First-principles data

Q: What does PBEsol give for Cu₄NiCo₂Ir [P4/mmm, no. 123] (on the lattice of IrCo2NiAl4)?
A: The mean distance to the nearest neighbour is 2.480 Å and the mean distance from the Cu site to its 14 nearest neighbours is 2.662 Å.